Ti2Hf2CN3 [P4mm] was studied in BLYP, where its density of states within about 0.2 eV of the Fermi level equals 0.325 states/eV per atom. Pd3Mg2Sb [P-3m1] (ε_biax = -2.4% in the (0001) plane) was studied in AM05+SOC, where its density of states within about 0.2 eV of the Fermi level equals 0.356 states/eV per atom.